First-principles data

an isolated pair of neutral Si and In atoms, lowest electronic state found, the interaction energy over the bare nuclei's repulsion by scalar-relativistic r2SCAN (remark: not checked against measurements) -> interatomic screening function at 0.6 Å separation 0.0453, interatomic screening function at 0.7 Å separation 0.0326, interatomic screening function at 0.8 Å separation 0.0230, interatomic screening function at 0.9 Å separation 0.0159, interatomic screening function at 1 Å separation 0.0110, interatomic screening function at 1.1 Å separation 0.00775